Simulation summary

When the reaction Ru(chd)(CO)2* → Ru(CO)2* + chd* on Ru(10-11) (chd: 1,3-cyclohexadiene) is calculated with RPBE//rev-vdW-DF2 (remark: only an estimate, as no saddle converged), the barrier height from the adsorbed reactant to the transition state is 0.92 eV.